Calculated properties

Within DFT (PBEsol), the band of the symmetric Si-H stretch of SiH3 bonded to Si (one mode per cell) at the reacting site after the step Si2H6(g) → SiH3* + SiH3* (at the two atoms of one dimer (bare Si and bare Ge)) on otherwise H-terminated Si(001)-2×1 (slab model with a cell area of 2.4 nm²) (remark: not checked against measurements; the product may have lower forms; rough, from few k-points) is found to have a total in-plane IR intensity per cell (both components added) of 28 km/mol. Within DFT (PBEsol), the band of the scissor of NH2 bonded to Si (one mode per cell) at the reacting site after the step N-H* + Hf(NEtMe)4 → N-Hf(NEtMe)3* + HNEtMe on α-cristobalite SiO$_2$(101) with a surface NH$_2$ density of 4.9 nm⁻² (slab model with a cell area of 1.6 nm²) (remark: not checked against measurements; one of several forms of this termination; the product may have lower forms; rough, from few k-points) is found to have a total in-plane IR intensity per cell (both components added) of 68 km/mol.